DFT results

[r2SCAN with HSE06 band edges] monoclinic Au₃SnP₇ (P2₁/m), C_P center, Wyckoff 4f, x = 0.17, y = 0.08, z = 0.83, most favourable chemical potentials for this defect: formation energy with Fermi level at valence band top (charge 0) = 1.81 eV, formation energy with Fermi level at valence band top (charge -1) = 1.82 eV
[r²SCAN] (011) orthorhombic Hf₃CN₂ surface (Immm), terminated by half a plane of Hf, with N, Hf and C beneath: outer atoms move out from slab middle (Hf) = -0.17 Å
[r²SCAN] Mg2RhZn (Cmcm), (110) surface, ending in half a plane of Zn over Mg: work function = 3.85 eV
[r2SCAN+rVV10 with HSE06 band edges] tetragonal Ba₂HfSe₂S₂ (I4/mmm), F_Se center, at the chemical potential limit most favorable to the defect: formation energy with Fermi level in mid gap = -0.28 eV
[r2SCAN with HSE06 band edges] brannerite CdV₂O₆, Li_Cd center, at the chemical potential limit most favorable to the defect (remark: further charges may be stable): formation energy with Fermi level at valence band top (charge +1) = 0.78 eV, formation energy with Fermi level at valence band top (charge -1) = 2.58 eV
[r2SCAN+rVV10 with HSE06 band edges] AgMg2AlTe4 (I-42m), V on Mg's site (remark: further charges may be stable): unpaired electrons (charge +1) = 2, unpaired electrons (charge 0) = 3, unpaired electrons (charge -1) = 4
[r2SCAN on a learned potential's paths] orthorhombic TaB (Cmcm), boron vacancy migration, path: the easiest: migration barrier = 1.59 eV
[r²SCAN] (110) Aurivillius-phase SrBi₂Nb₂O₉ surface (Cmc2₁), O-terminated, with O, Bi and NbO beneath: calculated gap at face = 2.65 eV
[r²SCAN] Y2AgAu3Al4 (P-4m2), (001) surface, ending in Y over Au and, on the other side, ending in Al over AgAu: mean surface energy = 1.46 J/m², mean tensile surface stress averaged over directions = 1.0 N/m
[r2SCAN+U] Ca₀.₂₅Sr₀.₇₅V₄O₉ (P4/n), random mixed crystal: formation energy = -2.65 eV per atom
[r2SCAN with HSE06 band edges] tetragonal scheelite BiVO₄, Biᵢ center: transition level above valence band (+3/+2) = 2.56 eV, transition level below conduction band (+3/+2) = 0.72 eV
[r²SCAN] MgCdS2 (P-4m2), (114) surface, ending in MgCdS2 over MgCdS2: outer atoms move out from slab middle (Cd) = -0.42 Å, outer atoms move out from slab middle (Mg) = -0.40 Å
[PBE0] cubic CaF₂, La_Ca-Fᵢ (remark: the host may rearrange around La_Ca–F_i(-2); the host may rearrange around La_Ca(-1)): binding energy (positive if they attract) (La_Ca(-1) + F_i(-1) → La_Ca–F_i(-2)) = -0.16 eV
[r²SCAN] (100) orthorhombic Ru₂Ge₃ surface, Ge-terminated, with Ge and Ru beneath, from the bulk band edges: ionization potential = 4.72 eV
[r²SCAN] (001) tetragonal Na₂Ti₂Sb₂O surface (I4/mmm), Na-terminated, with Sb beneath: moment within spheres of topmost atoms (Ti) = 0.53 μB
[r2SCAN with HSE06 band edges] monoclinic Al3YN4 (Cm, No. 8), Mn at the Y position (remark: Its formation energy is below zero at every Fermi level, so either the crystal takes up this defect in bulk, or a competing phase that would limit it isn't listed): unpaired electrons (charge +2) = 2, unpaired electrons (charge +1) = 3, unpaired electrons (charge 0) = 4, unpaired electrons (charge -1) = 5